Simulation summary

- HfS2Se2Sn [C2]: DFT-PBEsol hole effective mass (harmonic mean over directions) 0.798 mₑ, Voigt–Reuss–Hill shear modulus 6.97 GPa, Young's modulus E in the Hill approximation 17.57 GPa, ν_H 0.261, aggregate compressional wave velocity V_P 2.088 km s⁻¹
- strontium zirconium lead oxide (Sr2ZrPbO6) [Pmm2], at p = 6 GPa: SCAN (remark: doubtful) hole effective mass (harmonic mean over directions) 1.089 mₑ
- Ge3O8Pb5 [Imm2]: DFT (r2SCAN) hole effective mass (harmonic mean over directions) 1.758 mₑ
- NaRb3H4 [Pmmm], +1% uniaxial strain along [010], other dimensions held: DFT-PBE (remark: doubtful) hole effective mass (harmonic mean over directions) 0.873 mₑ
- CdSn2O3 [C2/m], +1.2% uniaxial strain along [010]: DFT-PBEsol hole effective mass (harmonic mean over directions) 1.475 mₑ
- gallium phosphide (GaP) [R-3m], at p = 12 GPa: DFT-PBEsol hole effective mass (harmonic mean over directions) 0.242 mₑ; vs experimental value: GaP (phase not stated) at ambient pressure: hole mass = 0.6 m_e (4 K)
- pyrite-type AlHO2, +2.4% uniaxial strain parallel to [001]: DFT (LDA) hole effective mass (harmonic mean over directions) 1.076 mₑ
- magnesium tin oxide (MgSnO2) [P4mm], in the CdSnO2 lattice: LDA (VWN) (remark: doubtful) hole effective mass (harmonic mean over directions) 1.049 mₑ